V$_2$Se$_5$ in I4/mmm by DFT (PBEsol) → E$_{form}$ -0.15 eV/atom
Ga2NAs in R3m by r2SCAN meta-GGA (remark: doubtful: it includes the strain energy of another functional's geometry) → E$_{form}$ -0.18 eV/atom
PbCaZrSnO6 in F-43m by MACE-MPA-0 (machine-learned potential) → E$_{form}$ -2.40 eV/atom
Al$_4$HfZrC$_5$ in R3m by DFT (PBEsol) → E$_{form}$ -0.43 eV/atom
NbPtNi in Imm2 by r2SCAN meta-GGA (remark: doubtful: it includes the strain energy of another functional's geometry) → E$_{form}$ -0.50 eV/atom
CoBN$_2$ in P-6m2 by DFT-LDA (remark: doubtful: it includes the strain energy of another functional's geometry) → E$_{form}$ -0.01 eV/atom
Cu$_2$ZnSiTe$_4$ in I-42m by DFT-LDA → E$_{form}$ -0.15 eV/atom
Zr$_2$Sn$_3$S$_5$Se$_5$ in P3m1 by RPBE (remark: doubtful: it includes the strain energy of another functional's geometry) → E$_{form}$ -0.73 eV/atom
NaGaSe$_2$ in I4/mcm by DFT (PBEsol) → E$_{form}$ -0.84 eV/atom
YNbO$_4$ (yttrium niobate) in Cmmm by DFT (PBEsol) → E$_{form}$ -3.13 eV/atom
Na$_4$Mg$_2$CS$_2$ in P4/mmm by PET-OMat-S (machine-learned potential) → E$_{form}$ -0.16 eV/atom
NbMnCoAl in F-43m by MACE-MPA-0 (machine-learned potential) → E$_{form}$ -0.35 eV/atom
RuCu in R-3m by DFT (PBE) → E$_{form}$ 0.30 eV/atom
CaZrPd$_6$B in P4mm by DFT (PBEsol) → E$_{form}$ -0.67 eV/atom
La2YAl3O9 in P-3m1 by r2SCAN+D3(BJ)-ATM → E$_{form}$ -3.63 eV/atom
Sb$_2$SSeI$_2$ in Pmn2$_1$ by PBE+D3(BJ) → E$_{form}$ -0.51 eV/atom
Pb2V2Te5 in P-3m1 by DFT-LDA (remark: doubtful: it includes the strain energy of another functional's geometry) → E$_{form}$ -0.06 eV/atom
ErCr$_7$O$_{12}$ in Im-3 by PBE+U → E$_{form}$ -2.39 eV/atom
Cu$_2$Mn$_2$AsPb in P4mm by SevenNet-l3i5 (machine-learned potential) → E$_{form}$ 0.13 eV/atom
Ti$_3$InN$_4$ in Pm-3m by DFT (PBE) → E$_{form}$ -0.97 eV/atom
α-LiGaO2 in R-3m by MS2 (remark: doubtful: it includes the strain energy of another functional's geometry) → E$_{form}$ -2.02 eV/atom
Mg2HfTiO6 in I4mm by DFT (PBEsol) → E$_{form}$ -2.89 eV/atom
Hg$_2$ZnN$_2$ in I4/mmm by DFT (PBE) → E$_{form}$ 0.65 eV/atom
paraelectric hexagonal YGaO$_3$ by DFT (PBEsol) → E$_{form}$ -2.84 eV/atom